{"formula": "Sc2NiS3", "sg": "C2/c", "xc": "DFT (r2SCAN)", "volume [Å³ per atom]": 19}
{"formula": "Sn2Cd2TeI6", "sg": "P-3m1", "xc": "G0W0 with spin-orbit coupling", "computed band gap [eV]": 1.5}
{"formula": "MoZnO2F4", "sg": "Pmn21", "xc": "hybrid DFT (HSE06)", "computed least direct gap [eV]": 1.56, "computed band gap with spin-orbit coupling [eV]": 1.37}
{"formula": "VTe4", "sg": "P4/mcc", "xc": "r2SCAN+rVV10, without spin-orbit coupling, averaged at 300 K, over all directions", "mean hole mass [mₑ]": 0.46}